We ran r²SCAN on a Ga atom (bonded to 4 O; 3.96 Å from the defect) at an O vacancy holding one H (charge -1; as H on metal; the missing O was bonded to 2 In and 1 Ga; nearest metals Ga at 1.7 Å, In at 2.6 Å, Ga at 3.2 Å, Zn at 3.3 Å and In at 3.5 Å) in amorphous InGaZnO4 of low density (4.75 g/cm³) (remark: not checked against measurements; a learned potential made the glass; it may ionize in a larger cell; metals trap two of the electrons, and in HSE06 such forms are almost never as stable as charge +1; without the cell's charged background, about 0.2 eV higher per unit of positive charge; with the core hole its sign may differ) and found that its initial-state Ga 1s core-level binding energy shift relative to the Ga average in the defect-free film is -0.28 eV and its Ga 1s binding energy shift in the initial-state approximation, relative to the same atom without the defect is 0.05 eV.